DFT results

Hf1 O4 Zr1 (Pc, no. 7), Pt_Hf center, polar orthorhombic phase, Hf and Zr in alternate (001) planes, charge -4, atom: Pt with 3 O at 2.03 to 2.40 Å, 1 Hf at 2.61 Å and 2 Zr at 2.73 to 2.89 Å, part of the defect by PBEsol ΔSCF on r2SCAN geometries (remark: such values missed their lab check, which had only other elements) → core-level Pt 4f binding-energy shift (relative to Pt on Hf's site at charge -2) -1.87 eV